Simulation summary

Task: estimate the r²SCAN result for Ca3 Cl2 Ge1 O4 in Pnma.
Answer: clamped-ion permittivity ε_∞ computed with the r2SCAN functional 3.04

Task: estimate the r²SCAN result for Al1 B1 C38 N2 Si38 in Pm.
Answer: clamped-ion permittivity ε_∞ computed with the r2SCAN functional 6.53